a free-standing (111) film of 5 cation layers cut from polar orthorhombic (Pca21) ZrO2, polar axis c, with 4 × (O replaced by 2 F) on each face per 46 Å² cell by one-shot HSE06 on r2SCAN+rVV10 orbitals and geometries (remark: not checked against measurements; the k-mesh can miss a band edge) → ionisation potential at the positive polar surface 9.34 eV, ionization energy of the negative polar surface 10.03 eV, electron affinity E<sub>vac</sub> − E<sub>C</sub> on the side with positive bound polarization charge 4.01 eV, electron affinity of the negative polar surface 4.70 eV, computed E<sub>gap</sub> (counting any surface states) 5.3 eV